Computed values

## Na3Cr2TiTe6 (C2/m)
r²SCAN with spin–orbit coupling results
chromium orbital moment m_orb for the [0.35 0 1] spin direction: 0.033 μB
titanium orbital moment m_orb for the [0.35 0 1] spin direction: -0.040 μB
chromium orbital moment m_orb for the [1 0 −0.03] spin direction: 0.024 μB
titanium orbital moment m_orb for the [1 0 −0.03] spin direction: -0.026 μB